Computed values

Task: estimate the r2SCAN+rVV10 result for an unsupported 2-cation-layer Hf₀.₅Zr₀.₅O₂ (101) slab cleaved from the tetragonal P42/nmc phase (indices based on a 3.6 × 3.6 × 5.2 Å unit cell, alternating Hf/Zr layers, 4 substitution(s) of 2 F for one O per 45 Å² on each side) (remark: not checked against measurements; the film left that phase as it relaxed, and what it became depends on the search).
Answer: average bond length of 3-fold coordinated O at the surface with the higher vacuum level 2.09 Å and mean Bader charge q_B of oxygen with 3 cation neighbours at the face where the vacuum level is higher -1.30 e